According to DFT-PBEsol, MnCu3Te2Se2 in Cmm2 has a V/N of 22.2 Å³/atom.
According to DFT-PBEsol, NaInAs in C2/m (-0.5% (001) biaxial strain) has a V/N of 24.5 Å³/atom.